{"formula": "Li5AgO2S", "sg": "P4/mmm", "case": "+0.75% uniaxial strain along [100]", "xc": "optB88-vdW", "remark": "doubtful", "hole mass (harmonic mean over directions) [m_e]": 1.208}
{"formula": "HfO2", "sg": "Pca21", "xc": "rev-vdW-DF2", "hole mass (harmonic mean over directions) [m_e]": 1.836}
{"formula": "GaIn2YO6", "sg": "R3, rhombohedral", "xc": "PBE", "hole mass (harmonic mean over directions) [m_e]": 1.933, "shear modulus (Hill average) [GPa]": 57.87, "Young's modulus (Hill average) [GPa]": 153.5, "elastic constant C11 [GPa]": 259.1, "elastic constant C12 [GPa]": 137.8}
{"formula": "hexagonal boron nitride", "case": "+2% biaxial strain in the (0001) plane, other dimensions held", "xc": "LDA", "remark": "doubtful", "hole mass (harmonic mean over directions) [m_e]": 0.921}
{"formula": "InYBa2Se5", "sg": "Cmc21, orthorhombic", "case": "-1% biaxial strain in the (001) plane", "xc": "r²SCAN", "hole mass (harmonic mean over directions) [m_e]": 0.547, "energy relative to the unstrained cell [meV/atom]": 1.352, "mean in-plane stress, positive in tension [GPa]": -0.665}
{"formula": "ordered TiSn0.5Si0.5O4", "sg": "Pmmm, orthorhombic", "case": "at 4 GPa", "xc": "r²SCAN", "hole mass (harmonic mean over directions) [m_e]": 1.859}
{"formula": "tetragonal perovskite barium titanium oxide", "case": "-3% uniaxial strain along [001]", "xc": "GLLB-SC", "remark": "doubtful", "hole mass (harmonic mean over directions) [m_e]": 1.363}
{"formula": "AlNbO4", "sg": "P21", "xc": "r²SCAN", "remark": "doubtful", "hole mass (harmonic mean over directions) [m_e]": 2.458}